Simulation summary

binary-encounter-Bethe (BEB) theory on G0W0 levels//ωB97X-D3(BJ) gives gaseous SiCpMe3 (name: (cyclopentadienyl)trimethylsilane) (remark: not checked against measurements) a total electron-impact ionization cross section at 10 eV of 0.426 Å², a total electron-impact ionization cross section at 12 eV of 1.41 Å², a total electron-impact ionization cross section at 15 eV of 4.13 Å², a total electron-impact ionization cross section at 20 eV of 10.0 Å², a total electron-impact ionization cross section at 30 eV of 18.3 Å² and a total electron-impact ionization cross section at 50 eV of 24.6 Å².
binary-encounter-Bethe (BEB) theory on G0W0 levels//ωB97X-D3(BJ) gives gaseous Sn(OH)(Me-amd) (name: (N,N'-dimethylacetamidinato)(hydroxo)tin) (remark: not checked against measurements) a total electron-impact ionization cross section at 10 eV of 0.629 Å², a total electron-impact ionization cross section at 12 eV of 1.73 Å², a total electron-impact ionization cross section at 15 eV of 3.92 Å², a total electron-impact ionization cross section at 20 eV of 8.65 Å², a total electron-impact ionization cross section at 30 eV of 15.3 Å² and a total electron-impact ionization cross section at 50 eV of 20.8 Å².
binary-encounter-Bethe (BEB) theory on G0W0 levels//ωB97X-D3(BJ) gives gaseous MoH2F (name: fluorodihydridomolybdenum) (remark: not checked against measurements) a total electron-impact ionization cross section at 10 eV of 0.0845 Å², a total electron-impact ionization cross section at 12 eV of 0.463 Å², a total electron-impact ionization cross section at 15 eV of 1.52 Å², a total electron-impact ionization cross section at 20 eV of 3.32 Å², a total electron-impact ionization cross section at 30 eV of 5.54 Å² and a total electron-impact ionization cross section at 50 eV of 7.19 Å².
binary-encounter-Bethe (BEB) theory on G0W0 levels//ωB97X-D3(BJ) predicts that gaseous InMe2(dmp) (name: (3-dimethylaminopropyl)dimethylindium (DADI)) (remark: not checked against measurements) has a total electron-impact ionization cross section at 10 eV of 0.665 Å², a total electron-impact ionization cross section at 12 eV of 1.70 Å², a total electron-impact ionization cross section at 15 eV of 4.72 Å², a total electron-impact ionization cross section at 20 eV of 10.9 Å², a total electron-impact ionization cross section at 30 eV of 20.0 Å² and a total electron-impact ionization cross section at 50 eV of 27.3 Å².
binary-encounter-Bethe (BEB) theory on G0W0 levels//ωB97X-D3(BJ) predicts that gaseous iPr-amd (name: the neutral radical of the N,N'-diisopropylacetamidinato ligand) (remark: not checked against measurements) has a total electron-impact ionization cross section at 10 eV of 0.117 Å², a total electron-impact ionization cross section at 12 eV of 0.790 Å², a total electron-impact ionization cross section at 15 eV of 3.19 Å², a total electron-impact ionization cross section at 20 eV of 9.18 Å², a total electron-impact ionization cross section at 30 eV of 18.0 Å² and a total electron-impact ionization cross section at 50 eV of 25.3 Å².
binary-encounter-Bethe (BEB) theory on G0W0 levels//ωB97X-D3(BJ) predicts that gaseous TeS2 (name: tellurium disulfide) (remark: not checked against measurements) has a total electron-impact ionization cross section at 10 eV of 0.275 Å², a total electron-impact ionization cross section at 12 eV of 1.52 Å², a total electron-impact ionization cross section at 15 eV of 4.03 Å², a total electron-impact ionization cross section at 20 eV of 7.35 Å², a total electron-impact ionization cross section at 30 eV of 11.2 Å² and a total electron-impact ionization cross section at 50 eV of 13.4 Å².
binary-encounter-Bethe (BEB) theory on G0W0 levels//ωB97X-D3(BJ) predicts that gaseous SnHEt3 (name: triethylhydridotin) (remark: not checked against measurements) has a total electron-impact ionization cross section at 10 eV of 0.157 Å², a total electron-impact ionization cross section at 12 eV of 1.06 Å², a total electron-impact ionization cross section at 15 eV of 3.60 Å², a total electron-impact ionization cross section at 20 eV of 9.21 Å², a total electron-impact ionization cross section at 30 eV of 16.9 Å² and a total electron-impact ionization cross section at 50 eV of 22.6 Å².
binary-encounter-Bethe (BEB) theory on G0W0 levels//ωB97X-D3(BJ) gives gaseous Ru(O2CH)2 (name: bis(formato)ruthenium) (remark: not checked against measurements) a total electron-impact ionization cross section at 10 eV of 0.115 Å², a total electron-impact ionization cross section at 12 eV of 0.662 Å², a total electron-impact ionization cross section at 15 eV of 2.24 Å², a total electron-impact ionization cross section at 20 eV of 5.24 Å², a total electron-impact ionization cross section at 30 eV of 9.98 Å² and a total electron-impact ionization cross section at 50 eV of 14.4 Å².
binary-encounter-Bethe (BEB) theory on G0W0 levels//ωB97X-D3(BJ) predicts that gaseous WClBr (name: bromochlorotungsten) (remark: not checked against measurements; a ground state's spin is unsure) has a total electron-impact ionization cross section at 10 eV of 0.335 Å², a total electron-impact ionization cross section at 12 eV of 1.14 Å², a total electron-impact ionization cross section at 15 eV of 3.58 Å², a total electron-impact ionization cross section at 20 eV of 7.08 Å², a total electron-impact ionization cross section at 30 eV of 11.1 Å² and a total electron-impact ionization cross section at 50 eV of 13.6 Å².
binary-encounter-Bethe (BEB) theory on G0W0 levels//ωB97X-D3(BJ) gives gaseous TiF2Cl (name: chlorodifluorotitanium) (remark: not checked against measurements) a total electron-impact ionization cross section at 10 eV of 0.00764 Å², a total electron-impact ionization cross section at 12 eV of 0.0764 Å², a total electron-impact ionization cross section at 15 eV of 0.742 Å², a total electron-impact ionization cross section at 20 eV of 2.61 Å², a total electron-impact ionization cross section at 30 eV of 5.38 Å² and a total electron-impact ionization cross section at 50 eV of 7.87 Å².
binary-encounter-Bethe (BEB) theory on G0W0 levels//ωB97X-D3(BJ) predicts that gaseous SbMe2(NEtMe) (name: (ethylmethylamido)dimethylantimony) (remark: not checked against measurements) has a total electron-impact ionization cross section at 10 eV of 0.668 Å², a total electron-impact ionization cross section at 12 eV of 1.75 Å², a total electron-impact ionization cross section at 15 eV of 4.19 Å², a total electron-impact ionization cross section at 20 eV of 9.57 Å², a total electron-impact ionization cross section at 30 eV of 17.0 Å² and a total electron-impact ionization cross section at 50 eV of 22.4 Å².
binary-encounter-Bethe (BEB) theory on G0W0 levels//ωB97X-D3(BJ) predicts that gaseous PHCl (name: chlorohydridophosphorus) (remark: not checked against measurements) has a total electron-impact ionization cross section at 10 eV of 0.0693 Å², a total electron-impact ionization cross section at 12 eV of 0.407 Å², a total electron-impact ionization cross section at 15 eV of 1.44 Å², a total electron-impact ionization cross section at 20 eV of 3.35 Å², a total electron-impact ionization cross section at 30 eV of 5.81 Å² and a total electron-impact ionization cross section at 50 eV of 7.48 Å².
binary-encounter-Bethe (BEB) theory on G0W0 levels//ωB97X-D3(BJ) predicts that gaseous GeCl2(PMe3) (name: dichloro(trimethylphosphine)germanium) (remark: not checked against measurements) has a total electron-impact ionization cross section at 10 eV of 0.400 Å², a total electron-impact ionization cross section at 12 eV of 1.72 Å², a total electron-impact ionization cross section at 15 eV of 4.89 Å², a total electron-impact ionization cross section at 20 eV of 10.7 Å², a total electron-impact ionization cross section at 30 eV of 18.5 Å² and a total electron-impact ionization cross section at 50 eV of 24.0 Å².
binary-encounter-Bethe (BEB) theory on Hartree-Fock orbitals with an ωB97M-V threshold gives gaseous Cu(hfac)(vtms) (name: (hexafluoroacetylacetonato)(vinyltrimethylsilane)copper) (remark: not checked against measurements; its ionization threshold is unsure) a total electron-impact ionization cross section at 10 eV of 0.0802 Å².
binary-encounter-Bethe (BEB) theory on Hartree-Fock orbitals with an ωB97M-V threshold gives gaseous MnH2 (name: manganese dihydride) (remark: not checked against measurements) a total electron-impact ionization cross section at 10 eV of 0.0339 Å² and a total electron-impact ionization cross section at 12 eV of 0.491 Å².
binary-encounter-Bethe (BEB) theory on G0W0 levels//ωB97X-D3(BJ) predicts that gaseous Si2H3 (name: disilenyl radical) (remark: not checked against measurements) has a total electron-impact ionization cross section at 10 eV of 0.519 Å², a total electron-impact ionization cross section at 12 eV of 1.54 Å², a total electron-impact ionization cross section at 15 eV of 3.22 Å², a total electron-impact ionization cross section at 20 eV of 5.66 Å², a total electron-impact ionization cross section at 30 eV of 8.37 Å² and a total electron-impact ionization cross section at 50 eV of 9.53 Å².